First-principles data

formula & case & functional & remark & result \\
\hline
gas-phase ligand exchange Ti(CH3)2Cp2 + SiH3N(CH3)2 → Ti(N(CH3)2)(CH3)Cp2 + SiH3CH3 & - & PW6B95-D3(BJ)//ωB97X-D3(BJ) & not checked against measurements & activation enthalpy at 298 K (from separated reactants, singlet path) 134.5 kJ/mol \\
reaction of CoCl2 with HCOOH to form Co(HCOO)Cl and HCl in the gas phase & - & CCSD(T)//ωB97X-D3(BJ) & the same calculation in ωB97M-V missed its lab check on activation energies; its basis overbinds saddles with such heavy atoms, so the barrier is probably too low & activation enthalpy at 298 K (from separated reactants, quartet path) -28.1 kJ/mol \\
gas-phase abstraction SiH(N(CH3)2)3 + NH2 → Si(N(CH3)2)3 + NH3 & - & ωB97M-V//ωB97X-D3(BJ) & this method missed its lab check on activation energies & activation enthalpy at 298 K (from separated reactants, doublet path) 15.0 kJ/mol \\
SiH2I2 + SiHCl → SiH2ISiHClI (insertion, gas phase) & - & PW6B95-D3(BJ)//ωB97X-D3(BJ) & the same calculation in ωB97M-V missed its lab check on activation energies & activation enthalpy at 298 K (from separated reactants, singlet path) -30.8 kJ/mol \\
gas-phase reaction of WOF4 with SiH3N(CH3)2 to give WO(N(CH3)2)F3 and SiH3F & - & ωB97M-V//ωB97X-D3(BJ) (ωB97X-V for some structures) & not checked against measurements & activation enthalpy at 298 K (from separated reactants, singlet path) -30.9 kJ/mol \\
reaction of SiCl(CH3)3 with HBr to form SiBrCl(CH3)2 and CH4 in the gas phase & - & r2SCAN-D4//ωB97X-D3(BJ) & the same calculation in ωB97M-V missed its lab check on activation energies & activation enthalpy at 298 K (from separated reactants, singlet path) 127.8 kJ/mol \\
reaction of Ta(NH2)2Br3 with NH3 to form Ta(NH2)3Br2 and HBr in the gas phase & - & CCSD(T)//ωB97X-D3(BJ) & the same calculation in ωB97M-V missed its lab check on activation energies; the saddle lies below the separated products; its basis overbinds saddles with such heavy atoms, so the barrier is probably too low & activation enthalpy at 298 K (from separated reactants, singlet path) 29.3 kJ/mol \\
reaction of Ta(NH2)2Cl3 with NH3 to form Ta(NH2)3Cl2 and HCl in the gas phase & - & PW6B95-D3(BJ)//ωB97X-D3(BJ) & the same calculation in ωB97M-V missed its lab check on activation energies; the saddle lies below the separated products & activation enthalpy at 298 K (from separated reactants, singlet path) 39.0 kJ/mol \\
reaction of SiH2I2 with CH3CH(CH3)OH to form SiHI2OCH(CH3)2 and H2 in the gas phase & - & r2SCAN-D4//ωB97X-D3(BJ) & the same calculation in ωB97M-V missed its lab check on activation energies & activation enthalpy at 298 K (from separated reactants, singlet path) 93.0 kJ/mol \\
gas-phase protolysis Pt(CH3)2Cp(OH) + H2O → Pt(CH3)Cp(OH)2 + CH4 & - & ωB97M-V//ωB97X-D3(BJ) & this method missed its lab check on activation energies; part of the path wasn't followed, so the barrier may be higher & activation enthalpy at 298 K (from separated reactants, singlet path) 171.9 kJ/mol \\
gas-phase silylation Co(Me-amd)2 + SiH4 → Co(Me-amd)(SiH3) + HMe-amd & HMe-amd: N,N'-dimethylacetamidine, Me-amd: N,N'-dimethylacetamidinate & PBE0-D3(BJ)//ωB97X-D3(BJ) & not checked against measurements; the saddle lies below the separated products & activation enthalpy at 298 K (from separated reactants, quartet path) 63.2 kJ/mol \\
the gas-phase protolysis BBr3 + CH3SH → BBr2SCH3 + HBr & - & ωB97M-V//ωB97X-D3(BJ) & this method missed its lab check on activation energies & activation enthalpy at 298 K (from separated reactants, singlet path) 47.2 kJ/mol \\
the gas-phase oxidative addition Mo(CO)5 + H2S → MoH(SH)(CO)5 & - & PBE0-D3(BJ)//ωB97X-D3(BJ) & the same calculation in ωB97M-V missed its lab check on activation energies & activation enthalpy at 298 K (from separated reactants, singlet path) -2.1 kJ/mol \\
gas-phase reaction CoCp2 + Si(OCH3)(OSiH3)3 → Co(CH3O)Cp + Si(OSiH3)3(cyclo[CHCHCHCHCH]) & second reactant: a molecular model of a methoxy group; surface modeled: silica & ωB97M-V//ωB97X-D3(BJ) & not checked against measurements; the saddle lies below the separated products; another of the model's groups binds in the highest saddle, which may lie too low & activation enthalpy at 298 K (from separated reactants, quartet path) 111.5 kJ/mol \\
the gas-phase protolysis WO(CH3O)2Cl2 + CH3OH → WO(CH3O)3Cl + HCl & - & r2SCAN-D4//ωB97X-D3(BJ) & the same calculation in ωB97M-V missed its lab check on activation energies; the saddle lies below the separated products & activation enthalpy at 298 K (from separated reactants, singlet path) -19.8 kJ/mol \\
the gas-phase ligand exchange SiHCl3 + Si(CH3)3(N(CH3)2) → SiHCl2N(CH3)2 + SiCl(CH3)3 & - & PBE0-D3(BJ)//ωB97X-D3(BJ) & not checked against measurements; part of the path wasn't followed, so the barrier may be higher & activation enthalpy at 298 K (from separated reactants, singlet path) 82.1 kJ/mol \\
reaction of Ta(CH3O)5 with N2H4 to form Ta(NH2NH)(CH3O)4 and CH3OH in the gas phase & - & ωB97M-V//ωB97X-D3(BJ) & this method missed its lab check on activation energies; the saddle lies below the separated products & activation enthalpy at 298 K (from separated reactants, singlet path) 6.5 kJ/mol \\
gas-phase oxidative addition CuCp + CH3OH → CuH(CH3O)Cp & - & PBE0-D3(BJ)//ωB97X-D3(BJ) & the same calculation in ωB97M-V missed its lab check on activation energies & activation enthalpy at 298 K (from separated reactants, singlet path) 71.5 kJ/mol \\
the gas-phase abstraction Rh(MeCp)(chd) + F → Rh(cyclo[CH2CHCHCHCHCH])(MeCp) + HF & chd: 1,3-cyclohexadiene & r2SCAN-D4//ωB97X-D3(BJ) & the same calculation in ωB97M-V missed its lab check on activation energies & activation enthalpy at 298 K (from separated reactants, doublet path) -192.2 kJ/mol \\
reaction of InF3 with CH3SH to form In(CH3S)F2 and HF in the gas phase & - & CCSD(T)//ωB97X-D3(BJ) & the same calculation in ωB97M-V missed its lab check on activation energies; the saddle lies below the separated products; its basis overbinds saddles with such heavy atoms, so the barrier is probably too low & activation enthalpy at 298 K (from separated reactants, singlet path) -65.6 kJ/mol \\
vapor-phase ligand metathesis of Sn(C2H5)2(CH3)2 with Zn(C2H5)2 giving Sn(C2H5)3(CH3) and Zn(C2H5)(CH3) & - & ωB97M-V//ωB97X-D3(BJ) & not checked against measurements & activation enthalpy at 298 K (from separated reactants, singlet path) 124.7 kJ/mol \\
the gas-phase ligand exchange MoOCl4 + Al(N(CH3)2)3 → MoO(N(CH3)2)Cl3 + Al(N(CH3)2)2Cl & - & r2SCAN-D4//ωB97X-D3(BJ) (ωB97X-V for some structures) & not checked against measurements & activation enthalpy at 298 K (from separated reactants, singlet path) -99.2 kJ/mol \\
gas-phase reaction MoO2(acac)2 + cyclo[NHSiH2NHSiH2] → MoO2(cyclo[NSiH2NHSiH2])(acac) + Hacac & second reactant: a molecular model of a silazane ring of two Si; surface modeled: silicon nitride; Hacac: acetylacetone (enol), acac: acetylacetonate & PBE0-D3(BJ)//ωB97X-D3(BJ) (ωB97X-V for some structures) & not checked against measurements; the saddle lies below the separated products; a structure keeps a stray imaginary mode & activation enthalpy at 298 K (from separated reactants, singlet path) -4.0 kJ/mol \\
the gas-phase reaction MoCp2 + C6H5OH → MoH(OC6H5)Cp2 & second reactant: a molecular model of a phenolic hydroxyl; surface modeled: an oxidised carbon mask, or a resist & ωB97M-V//ωB97X-D3(BJ) & not checked against measurements & activation enthalpy at 298 K (from separated reactants, triplet path) 92.9 kJ/mol \\
gas-phase protolysis Ti(CH3CH(CH3)O)4 + HI → Ti(CH3CH(CH3)O)3I + CH3CH(CH3)OH & - & PBE0-D3(BJ)//ωB97X-D3(BJ) & the same calculation in ωB97M-V missed its lab check on activation energies; the saddle lies below the separated products & activation enthalpy at 298 K (from separated reactants, singlet path) -38.5 kJ/mol \\
vapor-phase ligand metathesis of WO2Cl2 with SiF4 giving WO2ClF and SiClF3 & - & r2SCAN-D4//ωB97X-D3(BJ) & not checked against measurements & activation enthalpy at 298 K (from separated reactants, singlet path) 97.3 kJ/mol \\
abstraction reaction IrCl(CO)3 + CH3 → Ir(CO)3 + CH3Cl in the gas phase & - & PBE0-D3(BJ)//ωB97X-D3(BJ) & the same calculation in ωB97M-V missed its lab check on activation energies; strong spin-orbit coupling is left out & activation enthalpy at 298 K (from separated reactants, doublet path) 59.0 kJ/mol \\
gas-phase protolysis Pt(CH3O)(CH3)(cod) + CH3OH → Pt(CH3O)2(cod) + CH4 & cod: 1,5-cyclooctadiene & r2SCAN-D4//ωB97X-D3(BJ) & the same calculation in ωB97M-V missed its lab check on activation energies & activation enthalpy at 298 K (from separated reactants, singlet path) 137.4 kJ/mol \\
gas-phase protolysis Rh(C2H4)2(acac) + HBr → Rh(C2H4)2Br + Hacac & Hacac: acetylacetone (enol), acac: acetylacetonate & PW6B95-D3(BJ)//ωB97X-D3(BJ) & the same calculation in ωB97M-V missed its lab check on activation energies; the saddle lies below the separated products & activation enthalpy at 298 K (from separated reactants, singlet path) 15.5 kJ/mol \\
the gas-phase reaction Ru(acac)2(CO) + C6H5OH → RuH(OC6H5)(acac)2(CO) & second reactant: a molecular model of a phenolic hydroxyl; surface modeled: an oxidised carbon mask, or a resist; acac: acetylacetonate & PBE0-D3(BJ)//ωB97X-D3(BJ) & not checked against measurements; the saddle lies below the product & activation enthalpy at 298 K (from separated reactants, singlet path) 114.2 kJ/mol \\
gas-phase abstraction Cu(P(CH3)3)(acac) + O → Cu(CH3C(O)CHC(CH2)O)(P(CH3)3) + OH & acac: acetylacetonate & PBE0-D3(BJ)//ωB97X-D3(BJ) & the same calculation in ωB97M-V missed its lab check on activation energies; the saddle lies below the separated products & activation enthalpy at 298 K (from separated reactants, triplet path) -58.5 kJ/mol \\
gas-phase abstraction Rh(EtCp)(CO)2 + Br → Rh(cyclo[C(CHCH3)CHCHCHCH])(CO)2 + HBr & - & PBE0-D3(BJ)//ωB97X-D3(BJ) & the same calculation in ωB97M-V missed its lab check on activation energies; the saddle lies below the separated products & activation enthalpy at 298 K (from separated reactants, doublet path) -32.9 kJ/mol \\